DFT results

Ta hopping between interstitial positions in α-quartz germanium oxide (net charge +5) was studied in HSE06 hybrid DFT (remark: r2SCAN's barrier changed by +0.38 eV from the smaller supercell to the larger, so it may not be converged in the cell's size), where its migration barrier for 3D diffusion equals 1.96 eV.

Within RPA+ on r2SCAN's orbitals, F migration by the vacancy mechanism in ZrO2 (monoclinic, on O's site, paired with a vacancy of O, charge +3) (remark: The guest and the vacancy have formal charges of one sign, so they may repel, and be kept together only by the definition; this method missed its lab check) is found to have an activation energy for migration in the (1 0 0) plane of 1.27 eV.

Within r2SCAN on a learned potential's paths, Fe migration by the vacancy mechanism in TaFeGe in Pnma (path: the easiest) is found to have a migration energy ΔEm of 2.00 eV.

Within RPA+ on HSE06's orbitals, Ru hopping between interstitial positions in polar orthorhombic hafnium dioxide (singly positive, unpaired electrons: 1) (remark: this method missed its lab check) is found to have an E_mig for diffusion along [0 0 1] of 2.57 eV.

S hopping between interstitial positions in corundum aluminium oxide (doubly negative) was studied in HSE06 hybrid DFT (remark: this method missed its lab check), where its activation energy for 3D migration equals 2.34 eV.

Cl migration by the interstitial mechanism in HfSiO4 (zircon-type, charge +1) was studied in CCSD(T) embedded in RPA+ (remark: The lowest form's or the saddle's largest moves, in the smaller cell and then in HSE06, add up to over 0.8 Å, so HSE06's value is less sure; this method missed its lab check), where its E_mig for diffusion along [0 0 1] equals 0.22 eV.

Within CCSD(T) embedded in RPA+, Ge hopping between interstitial positions in 3C-carborundum (net charge +4) (remark: this method missed its lab check) is found to have an activation energy for 3D migration of 4.10 eV.

Hf hopping between interstitial positions in garnet Y3Al5O12 (net charge +4) was studied in r2SCAN meta-GGA (remark: r2SCAN's barrier changed by -0.31 eV from the smaller supercell to the larger, so it may not be converged in the cell's size; In r2SCAN a form with the displaced host atom further from the guest, or the host further rearranged, lies up to 0.2 eV below the lowest compact form), where its migration barrier for 3D diffusion equals 1.98 eV.